{"compound": "ScAl2Si", "space_group": "I-4m2", "system": "(100) surface, 9.7 Å film", "method": "HSE06 hybrid DFT", "work function Φ [eV]": 3.86}
{"compound": "Pt2AgZn2", "system": "(100) film, ~7 Å thick, indexed on the ordered crystal's axes, outermost Pt replaced by Ni", "method": "r2SCAN meta-GGA", "work function Φ [eV]": 4.30}
{"compound": "Au5Zn2Ga2", "system": "(001) film, about 10 Å thick (on the ordered crystal's own axes), with Cu for the outermost Au", "method": "r2SCAN meta-GGA", "work function Φ [eV]": 4.25}
{"compound": "Ba7Sr4Ca", "system": "(10-10) film, ~12 Å thick, indexed on the ordered crystal's axes, outermost Ba replaced by K", "method": "r2SCAN meta-GGA", "work function Φ [eV]": 2.31}
{"compound": "Sr2Cu3O5(100) surface", "space_group": "Cmmm", "system": "film thickness 5.8 Å", "method": "BLYP", "work function Φ [eV]": 3.46}
{"compound": "Ca3Pd4Sn2(010) surface", "space_group": "C2/m", "system": "film thickness 4.5 Å", "method": "vdW-DF2", "work function Φ [eV]": 3.16}
{"compound": "NbMo2Se4Te2", "system": "neutral tellurium on the selenium site (next to 2 Mo and 1 Nb) in a sheet, 27-atom simulation cell", "method": "WC", "remark": "doubtful", "work function Φ [eV]": 5.24}
{"compound": "SrMgAuAg(11-20) surface", "space_group": "R3m", "system": "film thickness 7.0 Å", "method": "DFT (PBEsol)", "work function Φ [eV]": 3.49}
{"compound": "CaMgYZn", "system": "(110) film, thickness ≈ 10 Å", "method": "vdW-DF3-opt1", "work function Φ [eV]": 3.33}
{"compound": "HfCuGe2", "space_group": "P4/nmm", "system": "(101) surface, 10.4 Å film", "method": "r²SCAN+SOC", "work function Φ [eV]": 4.92}
{"compound": "Ge3C(11-20) surface", "space_group": "R-3m", "system": "film thickness 9.1 Å", "method": "r²SCAN+D3(BJ)-ATM", "work function Φ [eV]": 4.61}
{"compound": "CsYbS2", "space_group": "R-3m", "system": "(11-20) surface, 7.9 Å film", "method": "DFT (PBEsol)", "remark": "doubtful: a missing or small moment may come from starting with too little spin, or none", "work function Φ [eV]": 4.14}
{"compound": "TaNb9(110) surface", "space_group": "P4/mmm", "system": "film thickness 6.9 Å", "method": "HSE06 hybrid DFT", "work function Φ [eV]": 4.75}
{"compound": "Zr4TiC5(110) surface", "space_group": "I4/mmm", "system": "film thickness 9.2 Å", "method": "EV93", "work function Φ [eV]": 3.36}
{"compound": "Zr4SnPN2(11-20) surface", "space_group": "P-6m2", "system": "film thickness 5.0 Å", "method": "HSE12s", "work function Φ [eV]": 3.39}
{"compound": "Mg2LaSnGe", "system": "(100) film, thickness ≈ 9 Å", "method": "HISS", "work function Φ [eV]": 3.71}